Simulation summary

r2SCAN+rVV10 gives the (102) surface of LaPdIn5 in P4/mmm a surface energy γ of 0.99 J/m².
r2SCAN gives the (11-28) surface of BiSc2Se in #194 a surface energy γ of 0.81 J/m².
r2SCAN gives the (101) surface of defect chalcopyrite zinc aluminum telluride a surface energy γ of 0.46 J/m².
r2SCAN gives the (20-23) surface of GaNbNi2 in #194 a surface energy γ of 2.49 J/m².
r2SCAN gives the (221) surface of Ag3Pt in #221 a surface energy γ of 1.23 J/m².
r2SCAN gives the (201) surface of tetragonal zirconia a surface energy γ of 1.34 J/m². In experiments on ZrO2 (tetragonal, P42/nmc), the mean surface energy is 0.9 J/m² (powder, nanostructure, surface enthalpy, nanocrystalline, area from XRD crystallite size, oxide melt solution calorimetry).
r2SCAN gives the (210) surface of NbNiAs2 in Pnma (no spin) a surface energy γ of 1.30 J/m².
r2SCAN+rVV10 gives the (112) surface of Hg4In5Te in C2/m a surface energy γ of 0.50 J/m².